Simulation summary

[PBEsol on HSE06 geometries] HfZrO4 [Pc], C on O's site next to C on O's site, polar orthorhombic phase, Hf and Zr in alternate (001) planes, charge +1, spin 1/2, on the O site with 2 Hf and 2 Zr at a mean 2.19 Å and the O site with 2 Hf and 2 Zr at a mean 2.19 Å, about C1 symmetry, nucleus: Zr with 6 O at 1.97 to 2.43 Å and 2 C at 2.28 to 2.32 Å, 2.28 Å from the atom with the most spin (remark: this charge is never the stable one): site spin magnetisation (Voronoi-cell integration) = 0.125 electrons
[PBEsol on HSE06 geometries] aluminum nitride, H in an interstitial position adjacent to substitutional Ti on the Al site (H(i)–Ti(Al)), charge +1, spin 1/2, about Cs symmetry, nucleus: Ti with 4 N at 1.94 to 2.14 Å, part of the defect and with the most spin (remark: this charge is never the stable one): site spin magnetisation (Voronoi-cell integration) = 0.814 electrons
[DD-PBE0 on HSE06 geometries] α-Al2O3 [R-3c], Hf on Al's site next to interstitial O, charge 0, spin 1/2, about C1 symmetry, nucleus: Al with 7 O at 1.88 to 2.12 Å, 1.98 Å from the atom with the most spin (remark: this charge is never the stable one): site spin magnetisation (Voronoi-cell integration) = -0.007 electrons
[DD-PBE0 on HSE06 geometries] silicon, substitutional S adjacent to substitutional Au (S(Si)–Au(Si)), charge +1, spin 1, about C3v symmetry, nucleus: Si with 4 Si at 2.35 to 2.36 Å, 5.9 Å from the atom with the most spin, mean of 3 alike (remark: the ground state is unsure): site spin magnetisation (Voronoi-cell integration) = 0.020 electrons
[DD-PBE0 on HSE06 geometries] monoclinic zirconia [P2_1/c, #14], substitutional La on the Zr site adjacent to substitutional Cl on the O site (La(Zr)–Cl(O)), charge -1, spin 1/2, on the O site with 3 Zr at a mean 2.09 Å, about C1 symmetry, nucleus: Zr with 7 O at 2.06 to 2.30 Å, 3.09 Å from the atom with the most spin: site spin magnetisation (Voronoi-cell integration) = 0.181 electrons
[HSE06] 4H-silicon carbide, substitutional Pd on the Si site (Pd(Si)), 4H polytype, charge -1, spin 3/2, on the hexagonal site of Si, about C3v symmetry, nucleus: Si with 4 C at 1.87 to 1.89 Å, 6.18 Å from the atom with the most spin, mean of 3 alike: site spin magnetisation (Voronoi-cell integration) = 0.004 electrons, PAW-sphere p spin population of the atom = 0.002 electrons
[HSE06] monoclinic hafnium oxide, substitutional Sn on the Hf site adjacent to substitutional La on the Hf site (Sn(Hf)–La(Hf)), charge 0, spin 1/2, about C1 symmetry, nucleus: Sn with 6 O at 2.00 to 2.13 Å, part of the defect, 2.79 Å from the atom with the most spin: site spin magnetisation (Voronoi-cell integration) = -0.005 electrons, N_s↑ − N_s↓ in the atom's PAW sphere = -0.002 electrons, PAW-sphere p spin population of the atom = -0.004 electrons, atomic d spin population ρ_d (PAW sphere) = -0.001 electrons
[r2SCAN on HSE06 geometries] rutile tin dioxide, substitutional Tc on the Sn site (Tc(Sn)), charge +1, spin 1, about C2h symmetry, nucleus: Sn with 6 O at 2.05 to 2.13 Å, 3.74 Å from the atom with the most spin, mean of 2 alike: site spin magnetisation (Voronoi-cell integration) = 0.004 electrons
[DD-PBE0 on HSE06 geometries] gallium phosphide, substitutional Zn on the Ga site adjacent to substitutional Zn on the Ga site (Zn(Ga)–Zn(Ga)), charge -1, spin 1/2, about C2v symmetry, nucleus: Ga with 4 P at 2.32 to 2.37 Å, 2.32 Å from the atom with the most spin, mean of 2 alike (remark: probably depends on the cell's size): site spin magnetisation (Voronoi-cell integration) = 0.000 electrons